Computed values

Within HSE06 on r²SCAN geometries, an O atom (bonded to 3 Ga; 3.07 Å from the defect) at an O vacancy (charge 0; the missing O was bonded to 2 Ga and 2 Zn; nearest metals Zn at 1.6 Å, Ga at 1.6 Å, Zn at 2.2 Å, Ga at 2.3 Å and Ga at 3.2 Å) in amorphous Ga-Zn mixed oxide with a molar Ga-to-Zn ratio of 5:1 (remark: such values missed their lab check; a learned potential made the glass) is found to have a C_Q(¹⁷O) of 5.94 MHz. Within rev-vdW-DF2, the band of the O-H stretch of hydrogen-bonded OH bonded to two Hf (one mode per cell) at the reacting site before the step O-H* + SiMe2(NMe2)2 → O-SiMe2(NMe2)* + HNMe2 on hydroxylated m-HfO2(-111) with 2.3 terminal and 2.3 bridging OH groups per nm² (1.3 nm² cell) (remark: such values missed their lab check in r2SCAN+rVV10) is found to have a harmonic frequency of 2949 cm^-1. Within HSE, HfO2 in the polar orthorhombic Pca2_1 structure with La replacing 6.25% and Sc replacing 6.25% of the cations, charge-balanced by vacancies on 3.12% of the O sites (stress-free, one quasi-random Hf28La2Sc2O62 cell) (remark: not checked against measurements) is found to have a unit-cell parameter a of 5.265 Å, a b-axis length of 5.054 Å and a c-axis lattice parameter of 5.113 Å. Tricarbonyl(trimethylenemethane)ruthenium adsorbed on a full inhibitor layer of butanoic acid (bound by nPrCOOH + OH* → C4H7O2* + H2O; 3.4 per nm²) on amorphous SiO2 with 4.1 OH per nm² (1.45 nm² cell) was studied in transition-state theory on optB88-vdW//r²SCAN+rVV10 (remark: not checked against measurements; one patch of a glass that a learned potential made; the slab has a lower form; with estimated vibrations), where its Arrhenius activation energy of molecular desorption at 250 °C equals 0.82 eV, its common logarithm of k_des in s⁻¹ for the molecularly adsorbed species leaving intact at 150 °C equals 7.7, its common logarithm of k_des in s⁻¹ for the molecularly adsorbed species leaving intact at 250 °C equals 9.6 and its common logarithm of k_des in s⁻¹ for the molecularly adsorbed species leaving intact at 350 °C equals 10.9. Within r²SCAN, a Zn atom (bonded to 4 O; 3.10 Å from the defect) at an O vacancy holding one H (charge -1; as H on metal; the missing O was bonded to 1 In, 1 Ga and 1 Zn; nearest metals Ga at 1.7 Å, In at 2.1 Å, Zn at 2.5 Å, Ga at 2.9 Å and Ga at 3.1 Å) in amorphous In-Ga-Zn-O (In:Ga:Zn = 1:2:1) (remark: not checked against measurements; a learned potential made the glass; it may ionize in a larger cell; metals trap two of the electrons, and in HSE06 such forms are almost never as stable as charge +1; without the cell's charged background, about 0.2 eV higher per unit of positive charge; with the core hole its sign may differ) is found to have an initial-state zinc 1s core-electron binding energy minus its mean value in the film without defects of 0.52 eV and an initial-state ΔBE(Zn 1s) vs. the same atom without the defect of 0.27 eV. Within HSE, a Si dangling bond (backed by three N) with added Cl near the interface of SiO2 on Si3N4 (2.0 Å into the amorphous Si3N4 from interface 1) (remark: one site in one model; the site was built around H, so may be tight; a lower structure may be missing; not checked against measurements) is found to have an E_bind of Cl (isolated-atom reference, positive = stable against loss of the atom), same charge 0 with and without the atom of 4.48 eV, a binding energy of Cl relative to a free Cl atom (positive if bound), Fermi level at the VBM of amorphous Si3N4 of 3.37 eV, an E_bind of Cl (isolated-atom reference, positive = stable against loss of the atom), E_F at mid-gap of amorphous Si3N4 of 4.48 eV and an E_b(Cl) at E_F = E_C of a-Si3N4 (vs. free Cl atom, E_b > 0 means bound) of 2.81 eV. Interstitial Fe in 4H-SiC (P63mc) (4H polytype, charge +2, no free-carrier scattering, averaged over directions) was studied in HSE06 (partly with r²SCAN force constants) + T-matrix and Boltzmann transport (remark: the same calculation in r2SCAN missed its lab check on dopants that give free carriers; the defect's scattering is probably a little low), where its 300 K lattice thermal conductivity at a defect density of 1E17 cm-3 equals 471 W/(m·K), its phonon thermal conductivity at room temperature and a defect density of 1 × 10¹⁸ cm⁻³ equals 464 W/(m·K), its lattice thermal conductivity (LTC) with 1 × 10^19 defects/cm^3 at room temperature equals 407 W/(m·K), its lattice contribution to the thermal conductivity at room temperature with 1 × 10²⁰ defects per cm³ equals 233 W/(m·K) and its lattice thermal conductivity κ_L (300 K, 1e21 defects/cm³) equals 89.6 W/(m·K). one Ir adatom on free-standing monolayer 1H-MoS2 with two S vacancies, one per face at the closest possible separation, under 2% biaxial tensile strain was studied in r²SCAN+rVV10 (remark: this method missed its lab check), where its binding energy at the most stable site, relative to the free atom (positive = bound) equals 5.78 eV, its saddle-point energy for passing through, measured from the free-atom limit equals -5.07 eV, its formation energy at the most stable site, referenced to bulk Ir equals 1.81 eV, its energy relative to bulk Ir at the transition state for passing through equals 2.51 eV, its energy change from an adatom on the pristine sheet to the most stable site equals -2.46 eV and its energy change from an adatom on the pristine sheet to the transition state for crossing the sheet equals -1.75 eV. Within PBE0-D3(BJ), the gas-phase reaction Ir(nacnac)3 → Ir(nacnac)2 + nacnac (nacnac: N,N'-dimethyl-2,4-pentanediiminato) (remark: not checked against measurements) is found to have a BDE at 298 K of 346.8 kJ/mol and a reaction entropy ΔS_r (298 K, 1 bar) of 270 J/(mol K). the gas-phase reaction MoO2Br2 + cyclo[NHSiH2NHSiH2] → MoO2(NHSiH2NHSiH2Br)Br (second reactant: a molecular model of a silazane ring of two Si; surface modeled: silicon nitride) was studied in PBE0-D3(BJ)//ωB97X-D3(BJ) (remark: not checked against measurements; the new group bends back onto the metal, which a surface may not allow; a structure keeps a stray imaginary mode), where its ΔH_r(T = 298 K) equals -103.0 kJ/mol. Within B2GP-PLYP-D3(BJ)//ωB97X-D3(BJ), the gas-phase dissociative electron attachment e⁻ + dmp → (CH3)2NCH2CHCH2 + H⁻ (parent molecule: 3-dimethylaminopropyl radical) (remark: not checked against measurements) is found to have a 0 K thermochemical limit for the reaction of 0.86 eV. the prereaction adduct in the vapor-phase silylation AlCl3 + SiHCl3 → Al(SiCl3)Cl2 + HCl (singlet) was studied in PW6B95-D3(BJ)//ωB97X-D3(BJ) (remark: not checked against measurements), where its ΔH(298 K) relative to separated reactants equals -39.0 kJ/mol. Ga2NiLu (No. 63) (r2SCAN structure, axes a < c < b) was studied in HSE, where its ⟨v_F⟩ equals 7.05 ×10⁵ m/s. A Ga atom (bonded to 4 O; 3.88 Å from the defect) at an O vacancy holding one H (charge +1; as H on metal; the missing O was bonded to 1 Ga and 3 Zn; nearest metals Ga at 1.8 Å, Zn at 2.1 Å, Zn at 2.3 Å, Zn at 2.8 Å and Zn at 2.9 Å) in a-InGaZnO4 (cooling rate 270 K/ps) was studied in LAK on r²SCAN geometries (remark: such values missed their lab check; a learned potential made the glass; the sign means little, as η is near 1), where its quadrupole interaction constant C_Q of the ⁷¹Ga nucleus equals 10.3 MHz. The reaction H2Se(g) → SeH* + H* (dissociative adsorption) at neighbouring atoms of two dimers in one row (bare Si and bare Si) on clean Si(001)-2×1 (2.36 nm² cell) was studied in r²SCAN+rVV10 (remark: not checked against measurements; a state with two lone dangling bonds may have a lower, spin-polarized form), where its energy of reaction, from isolated reactants to product equals -2.64 eV. Within PBE0-D3(BJ), the gas-phase reaction [InCl2(NEt2)]2 → 2 InCl2(NEt2) (remark: not checked against measurements) is found to have a ΔH_298K of dissociation of 247.3 kJ/mol and a reaction entropy ΔS_r (298 K, 1 bar) of 252 J/(mol K). Within r²SCAN, an additional aluminum atom in the amorphous La2Si2O7 matrix (charge +3, mean over cells) (remark: not checked against measurements; a learned potential made the glass; a lower path may be missing) is found to have a barrier to diffuse 10 Å from its lowest-energy site of 3.53 eV. Within transition-state theory on r²SCAN+rVV10, the reaction HfCl4 → HfCl3* + Cl* at a full inhibitor layer of butanal (bound by butanal → C4H7O* + ½ H2; 5.6 per nm²) on clean TiN(100) surface (1.78 nm² cell, gas at 10 Pa) (remark: not checked against measurements; an unconfirmed saddle; other bonds change too; the product can fall back, so it assumes a further step that takes 1 s; with estimated vibrations) is found to have a lg(r_net / s⁻¹) per site, competing pathways excluded, T = 150 °C of 0.3, a lg(r_net / s⁻¹) per site, competing pathways excluded, T = 250 °C of -2.3 and a lg(r_net / s⁻¹) per site, competing pathways excluded, T = 350 °C of -4.0. Nd-substituted wurtzite AlN (25% cation-site substitution) (stress-free, one quasi-random Al36Nd12N48 cell, lowest unconstrained path found for polarization reversal in 48 formula units) was studied in HSE06 on r²SCAN+rVV10 geometries (remark: 4f levels left out), where its theoretical energy band gap (at the transition state) equals 3.4 eV. Within harmonic transition-state theory on rev-vdW-DF2, the reaction Ti(CH3NCH2)(N(CH3)2)* → Ti(N(CH3)2)* + CH3NCH2* on Si-terminated C54-TiSi2(111) (remark: this method missed its lab check on barriers) is found to have a log10(k_1/s⁻¹), forward step, T = 200 °C of 4.0, a log10(k_1/s⁻¹), forward step, T = 300 °C of 5.5, a log10(k_1/s⁻¹), forward step, T = 400 °C of 6.5 and a log10 of the site-normalized backward rate constant in s⁻¹ at unit coverages, 300 °C of 3.0. La3Pt4 (R-3) (r2SCAN structure) was studied in PBEsol + Boltzmann transport with a constant mean free path (remark: not checked against measurements), where its transverse Lorentz-force magnetoresistance Δρ/ρ (mean over three axes, B × MFP = 100 T nm) equals 3.3 %, its transverse Lorentz-force magnetoresistance Δρ/ρ (mean over three axes, B × MFP = 1000 T nm) equals 83 %, its orbital Δρ/ρ (B ∥ I, three-axis average, Bℓ = 100 T nm) equals 1.8 % and its orbital Δρ/ρ (B ∥ I, three-axis average, Bℓ = 1000 T nm) equals 35 %. the reaction Ir(acac)(CO)2* → Ir(CH3C(O)CHC(CH2)O)(CO)2* + H* on Si-terminated IrSi(011) (axes b < a < c) (acac: acetylacetonate) was studied in harmonic transition-state theory on rev-vdW-DF2 (remark: this method missed its lab check on barriers), where its log10(k_1/s⁻¹), forward step, T = 200 °C equals 8.5, its log10(k_1/s⁻¹), forward step, T = 300 °C equals 9.1, its log10(k_1/s⁻¹), forward step, T = 400 °C equals 9.5 and its log10 of the reaction probability per gas-surface collision at 300 °C equals 0.0. Within LAK on r²SCAN geometries, an O atom (bonded to 3 In and 1 Zn; 2.80 Å from the defect) at interstitial H (charge +1; as a hydroxyl; nearest metals Ga at 2.5 Å, Zn at 2.5 Å, Zn at 2.6 Å, Zn at 2.7 Å and In at 2.8 Å) in amorphous In-Ga-Zn-O (In:Ga:Zn = 1:1:4) (remark: such values missed their lab check; a learned potential made the glass) is found to have a C_Q(¹⁷O) of -2.33 MHz. A Cl atom (bonded to Al and 2 Ru of the surface) of reacted AlMeCl2 (split into CH3AlCl (on Ru) and Cl (on Al and Ru)) on bare RuAl(110) (coverage 1.00 per nm²) was studied in r²SCAN ΔSCF on r²SCAN+rVV10 geometries (remark: not checked against measurements; other products may be lower), where its core-level Cl 2p3/2 binding-energy shift (relative to Cl bonded to Al in gaseous AlMeCl2, after adding the adsorbate-free surface's work function) equals -2.29 eV, its initial-state part of the Cl 2p3/2 shift (relative to Cl bonded to Al in gaseous AlMeCl2, after adding the adsorbate-free surface's work function) equals 1.10 eV and its final-state (screening) part of the Cl 2p3/2 shift (relative to Cl bonded to Al in gaseous AlMeCl2, after adding the adsorbate-free surface's work function) equals -3.39 eV. interstitial H near Si3N4-covered polar faces of GaN (0.9 Å into the amorphous Si3N4 from interface 2, the N face, (000-1), of GaN against Si3N4, bonded to 1 N at charge +1, bonded to 1 Si at charge -1, Fermi level at the VBM of GaN, against H2 molecules) was studied in r²SCAN (remark: one site in one model; not checked against measurements), where its defect formation energy in charge state +1 equals -2.70 eV, its defect formation energy in charge state 0 equals 1.50 eV and its defect formation energy in charge state -1 equals 2.28 eV. the gas-phase dissociative electron attachment e⁻ + CuCl(vtms) → Cu(vtms) + Cl⁻ (vtms: vinyltrimethylsilane) was studied in B2GP-PLYP-D3(BJ)//ωB97X-D3(BJ) (remark: not checked against measurements), where its 0 K thermochemical limit for the reaction equals 1.69 eV. The reaction Hf(NMe2)4 → C8H23HfN4* + H* (by C-H scission; Hf(NMe2)4 = tetrakis(dimethylamido)hafnium) at a full inhibitor layer of butanethiol (bound by BuSH → C4H9S* + ½ H2; 6.1 per nm²), less one molecule per cell, on clean (111) facet of Cu (1.48 nm² cell) was studied in rev-vdW-DF2//r²SCAN+rVV10 (remark: not checked against measurements; a higher saddle may lie on the way), where its apparent barrier (transition state vs. separated reactants) equals 2.43 eV and its ΔE‡ (from the adsorbed state) equals 3.02 eV. Within r²SCAN+rVV10, the reaction Al-O + H2 → Al-H + H-O of one molecule with one Al-O bond in amorphous Al2O3 (at one 1.72 Å bond picked for a low transition state, with the attacked Al bonded to 4 O, and the leaving O to 3 Al at angles of 127° and 148° to the bond, at the transition state) (remark: a learned potential made the glass; other bonds change too; the attacked bond doesn't fully break; a higher saddle may lie on the way) is found to have an imaginary frequency (rest of the glass fixed) of 267 cm^-1, a distance of the departing oxygen atom from the attacked aluminum atom of 1.71 Å, an Al–H distance (attacked atom to the molecule's attacking atom) of 2.46 Å, an attacking hydrogen–transferred hydrogen separation of 1.10 Å and an O(leaving)–H(transferred) distance of 1.15 Å. Within vdW-DF2, ZrCl4 on H-precovered Ru(0001) at one monolayer, H in fcc hollows (coverage 0.99 per nm², intact) (remark: not checked against measurements) is found to have a ΔE_ads (negative means binding) of -0.42 eV. N_W in W(110) (site depth 4.4 Å) (N relaxes off the site) was studied in RPBE on rescaled rev-vdW-DF2 geometries (remark: the same calculation in rev-vdW-DF2 missed its lab check on pure metals), where its E_subst for N replacing W, with μ(N) = E(NH3, gas) − (3/2)E(H2, gas) and μ(W) = E(solid W) per atom equals 3.31 eV. Within rev-vdW-DF2//r²SCAN+rVV10, the removal of one surface atom as H2O(g) on wurtzite ZnO(0001) surface, pre-fluorinated with 5.6 bridging F per nm², onto which 3.7 HF per nm² have been adsorbed (1.08 nm² cell) (remark: not checked against measurements; a rebuilt layer, which a real surface needn't reach; an upper bound; the polar slab has an unscreened field) is found to have a minimum removal energy over the sites sampled, any ligands coming from the surface of 1.92 eV. wurtzite Al0.75Sc0.25N co-doped with Mg (2.08% of cation sites) and Si (2.08% of cation sites) (stress-free, one quasi-random Al34Sc12SiMgN48 cell, single domain) was studied in HSE (remark: not checked against measurements), where its piezoelectric modulus e33 equals 2.19 C/m2, its piezoelectric modulus e31 equals -0.69 C/m2, its piezoelectric modulus e15 equals -0.28 C/m2 and its clamped-film piezoelectric coefficient e31,f equals -1.81 C/m2.